Simulation summary

Task: estimate the hybrid DFT (HSE06) result for CsBiSb (space group Fmmm).
Answer: calculated minimum vertical gap between the valence and conduction bands 1.24 eV and bandgap calculated with spin–orbit coupling (SOC) 0.98 eV

Q: What does hybrid DFT (HSE06) give for Be6Al6C3Se5S4 (space group P2)?
A: The calculated minimum vertical gap between the valence and conduction bands is 2.62 eV.

Q: What does r²SCAN+U give for Sr6Ni5O15 (space group P321)?
A: The enthalpy of formation is -2.01 eV/atom.

Task: estimate the r²SCAN+U result for Rb2Ni3SbO8 (space group P-1).
Answer: theoretical density 4.96 g cm⁻³ and energy relative to competing phases 24 meV/atom

Q: What does DFT (r2SCAN) give for the (110) surface of Tl2ZnTe2 (space group Ibam)?
A: The surface formation energy is 0.17 J/m2.

Task: estimate the DFT (r2SCAN) result for the (210) surface of ScPtAl (space group Pnma).
Answer: surface formation energy 1.52 J/m2

Q: What does HSEsol give for LiAlTiO4 (space group Imma)?
A: The net spin moment is 0.00 μB/atom.

Q: What does linear response in r²SCAN give for Nb4MoSiP2 (space group I4/mcm) (spin-orbit: if heavy)?
A: The EPC constant λ is 0.49.

Task: estimate the AMSET (on r²SCAN's bands) result for NaZn2InTe4 (space group I-42m) (wavelength: 470, thickness: 400, diameter: 20, bias: 0.8, gap: HSE06, bands: semilocal).
Answer: electron mobility (μ_e) in the PD 334.9 cm²/(V s) and hole drift mobility in the photodiode 25.9 cm²/(V s)

Q: What does r²SCAN+rVV10 give for the (102) surface of Be2SeS (space group I-42d)?
A: The surface formation energy is 0.78 J/m2.

Task: estimate the DFT (r2SCAN) result for CoMn2N3 (space group P-3m1).
Answer: theoretical density 6.73 g cm⁻³, energy relative to competing phases 91 meV/atom, atomization energy per atom 4.56 eV/atom and density of states at the Fermi level 0.30 per eV per atom

Task: estimate the r²SCAN+U result for Tl2NiMnO6 (space group R3) (remark: the magnetic order is undecided).
Answer: net spin moment 0.10 μB/atom

Task: estimate the DFT (PBEsol) result for LiDy2Rh (1 1 1) (space group Fm-3m).
Answer: surface formation energy 1.08 J/m2

Task: estimate the DFT (r2SCAN) result for KGaTe2 (space group I4/mcm).
Answer: atomic volume 32.6 Å3/atom

Task: estimate the DFT (r2SCAN) result for LiCaPbInSe4 (space group Imma).
Answer: calculated electronic band gap 0.00 eV

Task: estimate the Boltzmann equation in PET-MAD, on a structure that the potential relaxed and DFT didn't result for Fe8Os8Al28Si3 (space group P2) (temperature: 300).
Answer: directionally averaged lattice contribution to the thermal conductivity at 300 K (MLFF + BTE) 5.15 W/mK, largest principal value of the lattice thermal conductivity tensor at 300 K (machine learning interatomic potential, phonon BTE) 5.85 W/mK, κ_L along the lowest-κ direction at 300 K (MLIP, BTE) 4.69 W/mK, κ_L anisotropy (max/min) at 300 K from the phonon BTE with an ML potential 1.25, orientation-averaged phonon thermal conductivity at 300 K excluding phonon-isotope scattering (BTE with MLIP force constants) 5.16 W/mK and mode-averaged relative phonon linewidth ⟨Γ/ω⟩ (MLFF + BTE, 300 K) 1.20 %

Task: estimate the DFT (r2SCAN) result for ScAlO3 (space group P-6m2).
Answer: enthalpy of formation -3.53 eV/atom

Task: estimate the DFT (r2SCAN) result for NaLi5Zn3S6 (space group P31m).
Answer: enthalpy of formation -1.26 eV/atom

Q: What does DFT (r2SCAN) give for the (11-1) surface of La4Al2O9 (space group P21/c)?
A: The surface formation energy is 1.10 J/m2.

Q: What does DFT (r2SCAN) give for Ta3Tc (1 0 3) (space group P4/mmm)?
A: The vacuum work function is 4.38 eV.

Q: What does r²SCAN+U give for LuBiGa2Mo2O12 (space group Pc)?
A: The theoretical density is 7.24 g cm⁻³ and the energy relative to competing phases is 45 meV/atom.

Q: What does r²SCAN+rVV10 give for PdO2 (space group Pnma)?
A: The net spin moment is 0.00 μB/atom.

Q: What does r²SCAN+rVV10 give for the (0001) surface of K2Sr6Cd7Ge39 (space group R3)?
A: The surface formation energy is 0.78 J/m2.

Task: estimate the Boltzmann equation in PET-MAD, on a structure that the potential relaxed and DFT didn't result for AgSi2P3 (space group Cc) (temperature: 300).
Answer: relative coherence contribution to the lattice thermal conductivity at 300 K (BTE, machine-learned potential) 4.00 %, fraction of the scattering of heat-carrying phonons arising from four-phonon (4ph) processes at 300 K in a Boltzmann transport calculation with a machine learning interatomic potential (MLIP) 12.0 %, MLIP-BTE mean free path Λ_50 at 50% thermal conductivity accumulation at 300 K 62.0 nm, aa component of the lattice thermal conductivity tensor at 300 K (phonon Boltzmann equation, ML interatomic potential) 5.40 W/mK, lattice thermal conductivity along the b axis at 300 K from the Boltzmann transport equation with a machine-learning potential 2.89 W/mK and c-axis lattice thermal conductivity at 300 K from the Boltzmann transport equation with a machine-learned potential 4.21 W/mK

Task: estimate the DFT (r2SCAN) result for the (120) surface of Lu5TiPt6 (space group Amm2).
Answer: surface formation energy 1.44 J/m2

Q: What does DFT (r2SCAN) give for TaNbCo6 (1 1 1) (space group Fm-3m)?
A: The surface formation energy is 2.53 J/m2.

Task: estimate the HSE06+D3 result for (S6)(As4O6) (space group R-3m).
Answer: net spin moment 0.00 μB/atom

Task: estimate the r²SCAN+rVV10 result for the (011) surface of Cs4Te3S3 (space group P21).
Answer: surface formation energy 0.29 J/m2

Q: What does r²SCAN+rVV10 give for CdGa6As4Se4 (space group P-42m)?
A: The bulk modulus B is 54 GPa.

Task: estimate the DFT (r2SCAN) result for Ti3Ir2PtBe6 (space group Immm).
Answer: net spin moment 0.00 μB/atom

Task: estimate the DFT (r2SCAN) result for HgSnF6 (space group P-1).
Answer: electronic contribution to the dielectric constant from r2SCAN 2.73

Q: What does DFT (r2SCAN) give for LaPdBi (space group F-43m)?
A: The theoretical density is 9.09 g cm⁻³, the energy relative to competing phases is -95 meV/atom and the atomization energy per atom is 4.54 eV/atom.